- CO dissociation to C* + O* on Si-terminated NiSi2(111) at 15.6 nm⁻² Si precoverage, 1.15 nm² cell: r2SCAN+rVV10//rev-vdW-DF2 (remark: the same calculation in rev-vdW-DF2 missed its lab check on clean surfaces' barriers; the barrier may be too high, as the path starts above the reactants' lowest state; the surface itself rearranges; it binds differently on the clean surface) energy of the transition state less that on the clean surface, both relative to the gas -0.66 eV
- RhCl(PF3)2(a) → Rh(PF3)2(a) + Cl(a) on the Rh(211) surface with a preadsorbed chlorine density of 5.6 atoms/nm², 1.78 nm² cell: r2SCAN+rVV10//rev-vdW-DF2 (remark: the same calculation in rev-vdW-DF2 missed its lab check on clean surfaces' barriers; the saddle has no imaginary mode on a rigid slab; the slab's lower magnetic state isn't used; the clean surface's value is doubtful) energy of the transition state less that on the clean surface, both relative to the gas 1.58 eV